formula, symmetry, system, theory, maximum distance from K to its first-shell neighbors [Å], strain component in the direction normal to (001) [%]
monoclinic TaTl2KO4, Cm, -1.5% biaxial strain in the (001) plane, r²SCAN, 2.741, 0.862
orthorhombic potassium niobate, -, -1.2% biaxial strain in the (001) plane, r²SCAN, 3.044, 0.843